Calculations on a sheet of Ti2Sn3S4Se6 (Cm) (2 layers) with PET-OMat-S+D3(BJ) (machine-learned potential) yield a cleaving energy of 0.4 J m-2. Calculations on the (001) surface of Fe3PdNi6 (P21/m) (8.2 Å film) with DFT (PBEsol) yield a WF of 4.6 eV. Calculations on a Ga_Pd center in PdPbF₆ (R3̄m) (1 of 4 replaced) with MS0 yield a calculated max. energy gap near EF of 2.461 eV and a calculated E_gap (HOMO-LUMO) of 0.000 eV. With DFT (PBEsol), we obtain for a neutral Vac_Ga center in Zr₅Ga₂Sb (Fmmm) (32-atom cell, chemical potentials of the pure elements) an E_form of 2.9 eV. With r2SCAN meta-GGA, we obtain for the Sc₂InN₃(010) surface (C2/c) (4.8 Å thick layer) a specific surface energy of 2.5 J m-2. Calculations on Co₆AlAgCu₆ (Pm) with DFT (PBEsol) yield a formation energy of 0.1 eV per atom. With DFT (PBEsol), we obtain for a Cu_Ta center in TaAs (I4₁md) (1 of 18 replaced) a substitution energy of 3.1 eV. With HSE06 hybrid DFT, we obtain for a neutral Nb_Mo center (site 1 of 3) in NbMo₁₁Al₄ (I4̄2m) (32-atom cell, chemical potentials of the pure elements) (remark: doubtful: it includes the strain energy of another functional's geometry) an E_form of -0.3 eV. Calculations on the NbMn₄P₂(001) surface (P4₂/mnm) (7.2 Å thick layer) with DFT (PBEsol) yield a WF of 4.6 eV. With DFT-LDA, we obtain for the Tl₂SeI₄(101) surface (I4/mmm) (11.7 Å thick layer) an ionization potential of 5.4 eV. Calculations on the (100) surface of TaIrO4 (C2/m) (11.9 Å film) with HSE06 hybrid DFT yield an ionization potential of 7.3 eV. Calculations on a Cu_Pd center (site 2 of 4) in Pd₉AgSn₂ (P4/mmm) (1 of 18 replaced) with r2SCAN meta-GGA yield a DOS within ~0.4 eV of EF of 0.631 states/eV per atom.